DFT-PBEsol run on NbSn₅ (space group Pmma), Nb_Sn⁰ defect (10-fold site), 24-atom cell, Sn-rich finished: formation enthalpy = 0.64 eV
BEEF-vdW run on Ba₂Au₄ZnGe₃ (space group P4̄m2), Zn_Au⁰ defect (site 2 of 3), 30-atom cell, from the pure elements (remark: doubtful: it includes the strain energy of another functional's geometry) finished: formation enthalpy = 0.07 eV
PET-MAD-S 1.6 (machine-learned potential) run on MgZr₃ (space group P4/mmm), Mg_Zr⁰ defect (next to 12 Zr), 36-atom cell, Mg-rich finished: formation enthalpy = 0.35 eV
DFT-r2SCAN run on Hf₂GeAs₃ (space group P4̄m2), Ge_As⁰ defect (8-fold site), 24-atom cell, from the pure elements finished: formation enthalpy = 0.39 eV